{"compound": "rhombohedral strontium silver iridium oxide (Sr₉Ag₃Ir₈O₃₆)", "space_group": "R3", "method": "r²SCAN", "volume [Å³ per atom]": 15.0}
{"compound": "Fe7Ge4", "space_group": "Cmcm", "method": "r²SCAN", "volume [Å³ per atom]": 12.9}
{"compound": "Ni3O4", "space_group": "Cmmm", "method": "r2SCAN+U", "volume [Å³ per atom]": 9.9}
{"compound": "trigonal Ti₉Si₂C₈", "space_group": "P3̄m1", "method": "r²SCAN", "volume [Å³ per atom]": 11.1}